U2W (I4/mmm, No. 139) | r2SCAN+SOC (remark: doubtful: it includes the strain energy of another functional's geometry) | E_form: 0.2 eV atom⁻¹
Au2Ag3 (P2/m) | SevenNet-l3i5 (machine-learned potential) | E_form: 0.0 eV atom⁻¹
TiTaCo2Al4 (Pmm2, No. 25) | vdW-DF-C09 (remark: doubtful: it includes the strain energy of another functional's geometry) | E_form: -0.3 eV atom⁻¹
ordered Ba0.25Ca0.75S (P4/mmm, No. 123) | DFT (PBEsol) | E_form: -2.1 eV atom⁻¹
Pb4CdS3Se2 (R3m, No. 160) | hybrid DFT (HSE06) | E_form: -0.6 eV atom⁻¹
SrYKSe3 (Cmcm, No. 63) | PET-OMAD-S (machine-learned potential) (remark: doubtful: the cell's symmetry or starting geometry may have kept it from a lower structure) | E_form: -1.6 eV atom⁻¹
Ba4Si2N4Br2ICl (P1, No. 1) | DFT (r2SCAN) | E_form: -1.5 eV atom⁻¹
BaReF6 (R-3, No. 148) | DFT (PBEsol) | E_form: -2.7 eV atom⁻¹
β-Cr2N (P-31m, No. 162) | hybrid DFT (HSE06) | E_form: 0.4 eV atom⁻¹ [expt.: formation enthalpy = -31 kcal/mol, or -0.448 eV/atom]
ScIn2Al2N5 (R3m, No. 160), R3m chemical order, 30% hetero-pairs | DFT (PBEsol) | E_form: -0.8 eV atom⁻¹
LaPtCuIn2 (P4/nmm, No. 129) | DFT (r2SCAN) (remark: doubtful: it includes the strain energy of another functional's geometry) | E_form: -0.7 eV atom⁻¹
TaRuP (Pnma, No. 62) | DFT (PBEsol) | E_form: -0.9 eV atom⁻¹